Task: estimate the WC result for BaLaPt2Bi2 (#164) (remark: doubtful: it includes the strain energy of another functional's geometry).
Answer: formation energy -0.9 eV/atom

Task: estimate the rev-vdW-DF2 result for Sc2ZnGa (P4/mmm).
Answer: formation energy -0.5 eV/atom

Task: estimate the DFT (LDA) result for ordered PbHgSe1.5Te0.5 (#156).
Answer: formation energy -0.2 eV/atom

Q: What does DFT (PBEsol) give for TaZnNi (#194)?
A: The formation energy is -0.2 eV/atom.

Q: What does DFT (r2SCAN) give for Sc4Bi2AsTe (#65)?
A: The formation energy is -1.2 eV/atom.

Task: estimate the DFT (r2SCAN) result for Cu2ScAlS4 (#121).
Answer: formation energy -1.2 eV/atom

Task: estimate the MACE-MPA-0 (machine-learned potential) result for BaSrZr2O6 (P-6m2).
Answer: formation energy -3.3 eV/atom

Task: estimate the PET-OMat-S (machine-learned potential) result for Sr2HfSe4 (#55).
Answer: formation energy -1.7 eV/atom

Task: estimate the MACE-MPA-0 (machine-learned potential) result for Li3TaSe2Te2 (Cmm2).
Answer: formation energy -0.9 eV/atom

Task: estimate the DFT (LDA) result for Ba2Ca4P2SbAs (I4mm).
Answer: formation energy -1.1 eV/atom

Task: estimate the DFT (PBEsol) result for ordered Cd0.2Hg0.2Zn0.6S (#44).
Answer: formation energy -0.7 eV/atom

Q: What does LAK give for Pt3Se4S4 (R3) (remark: doubtful: it includes the strain energy of another functional's geometry)?
A: The formation energy is -0.2 eV/atom.

Q: What does hybrid DFT (HSE06) give for BaPbSn2F8 (#44)?
A: The formation energy is -2.7 eV/atom.

Q: What does DFT (r2SCAN) give for Cu2AlGaO4 (P-3m1) (1 + 1 superlattice)?
A: The formation energy is -1.9 eV/atom.

Task: estimate the hybrid DFT (HSE06) result for ordered Cs2Sr2As0.5P0.5Bi (#107).
Answer: formation energy -0.8 eV/atom

Q: What does DFT (LDA) give for CuZnBi (#216)?
A: The formation energy is 0.1 eV/atom.